Calculations on Y2ScCu2 (space group No. 127) with DFT-r2SCAN yield a magnetic moment of 0.35 μB per atom.
With r2SCAN+U+rVV10, we obtain for PbMgMn2Cl8 (space group P2/m) a magnetic moment of 0.00 μB per atom.
With r2SCAN+rVV10, we obtain for TlMnPaSe4 (space group No. 11) a magnetic moment of 0.00 μB per atom.
With r2SCAN+rVV10, we obtain for Fr5USe5 (space group C2/m) a magnetic moment of 0.00 μB per atom.
With DFT-r2SCAN, we obtain for Sr5In (space group No. 12) a magnetic moment of 0.00 μB per atom.
Calculations on EuLu2Te4 (space group No. 10) with r2SCAN+rVV10 yield a magnetic moment of 1.00 μB per atom.
Calculations on Ta4Mn2N (space group No. 227) with DFT-r2SCAN yield a magnetic moment of 0.00 μB per atom.
With r2SCAN+rVV10, we obtain for K2ThPuTe4 (space group No. 10) a magnetic moment of 0.00 μB per atom.
Calculations on Fe2PdSe4 (space group No. 12) with DFT-r2SCAN yield a magnetic moment of 0.00 μB per atom.
With DFT-r2SCAN, we obtain for Rh2CrAl (space group No. 225) a magnetic moment of 0.00 μB per atom.
With DFT-r2SCAN, we obtain for Mn2GeS4 (space group Pnma) a magnetic moment of 0.00 μB per atom.
With DFT-r2SCAN, we obtain for LaYInSn (space group No. 38) a magnetic moment of 0.14 μB per atom.
Calculations on Sc4AuC2As (space group No. 187) with DFT-r2SCAN yield a magnetic moment of 0.04 μB per atom.
Calculations on Y3ScGa2 (space group No. 72) with DFT-r2SCAN yield a magnetic moment of 0.39 μB per atom.
Calculations on SrEuNbVO6 (space group No. 1) with r2SCAN+U yield a magnetic moment of 0.00 μB per atom.
Calculations on Y6WBi2 (space group No. 189) with r2SCAN+rVV10 yield a magnetic moment of 0.07 μB per atom.
With DFT-r2SCAN, we obtain for URh2Si2 (space group I4/mmm) a magnetic moment of 0.00 μB per atom.
With r2SCAN+U, we obtain for Rb2NaFeO3 (space group No. 67) a magnetic moment of 0.00 μB per atom.
Calculations on La5Mg (space group No. 123) with DFT-r2SCAN yield a magnetic moment of 0.00 μB per atom.
With DFT-r2SCAN, we obtain for V5CAs3 (space group No. 193) a magnetic moment of 0.00 μB per atom.
Calculations on NaCeZrS4 (space group No. 74) with r2SCAN+rVV10 yield a magnetic moment of 0.14 μB per atom.
Calculations on Tl2Mn2VSe4 (space group C2/m) with DFT-r2SCAN yield a magnetic moment of 0.00 μB per atom.
Calculations on Co5NiPt6 (space group No. 71) with DFT-r2SCAN yield a magnetic moment of 1.13 μB per atom.
Calculations on MgZn2MnS4 (space group No. 121) with DFT-r2SCAN yield a magnetic moment of 0.00 μB per atom.